First-principles data

r2SCAN run on CNAS (Ca₃Al₃NbSi₂O₁₄), (101̄0)-oriented surface, terminated by O over Ca finished: computed surface bandgap Eg = 3.38 eV
r2SCAN with HSE06 band edges run on NdBi₂O₄Br (P4/mmm), vacant Nd site (Vac_Nd) (remark: further charges may be stable) finished: non-4f unpaired-electron count for net charge +2 = 1, non-4f unpaired-electron count for net charge -2 = 1, non-4f unpaired-electron count for net charge -3 = 0.00
r2SCAN+rVV10 with HSE06 band edges run on GaSe2 (P1), Sb on Se's site, site 1a at 0.4 0.49 0.43 finished: E(1+/0) - E_VBM = 0.76 eV, E_CBM - E(1+/0) = 0.84 eV, E(0/1−) - E_VBM = 1.00 eV, E_CBM - E(0/1−) = 0.60 eV
r2SCAN+rVV10 run on BaSr₂SnO (110) (P4/mmm), terminated by a half-occupied layer of Sr over BaSnO finished: mean in-plane tensile surface stress = 0.4 N/m